compound	functional	unit-cell parameter a [angstrom]	unit-cell parameter c [angstrom]	lab value
alpha-Hf	PBE	3.204	5.069	a = 3.195, c = 5.051 Å (α, hcp)